Simulation summary

Compound; Space group; Case; Theory; Remark; Result
ordered Sn1.25Ge0.75Te; Cm, no. 8; -; r2SCAN+rVV10; -; "density of states within about 0.4 eV of the Fermi level 0.171 states/eV per atom; shear modulus (Hill average) 15.19 GPa; Young's modulus (Hill average) 39.49 GPa; highest zone-centre vibration of the computed cell 226.8 cm⁻¹; energy of mixing from Sn2Te and Ge2Te in the Cmcm structure 59.60 meV/atom; Poisson's ratio (Hill average) 0.300"
InCo2MnN; P2/m, no. 10; Sn substituting for In (Sn_In), substituted fraction x = 1/6; PBEsol; "not the ground state; doubtful"; "density of states within about 0.4 eV of the Fermi level 0.889 states/eV per atom; spin polarisation near the Fermi level -22.38 %; net spin moment of the cell 7.635 μB; largest spin moment on one atom 2.001 μB"
PdF5; C2/c, no. 15; -; TM; -; density of states within about 0.4 eV of the Fermi level 0.863 states/eV per atom
Pd3Mg4; R-3, no. 148; -; HSE06; doubtful; density of states within about 0.4 eV of the Fermi level 0.330 states/eV per atom
Ag3Ti4; I4/mmm, no. 139; Hf substituting for Ti (Hf_Ti) (site 1 of 2), substituted fraction x = 1/20; PBEsol; -; density of states within about 0.4 eV of the Fermi level 0.660 states/eV per atom
PdSe; P42/mmc; As substituting for Se, 12.5% As; MS-B86bl; -; density of states within about 0.4 eV of the Fermi level 0.513 states/eV per atom
AgCu6In; P-6m2; -; PBEsol; -; density of states within about 0.4 eV of the Fermi level 0.266 states/eV per atom
V7Nb7Ta7C12P2; P1, no. 1; pair in the close arrangement; HSE06; -; density of states within about 0.4 eV of the Fermi level 0.330 states/eV per atom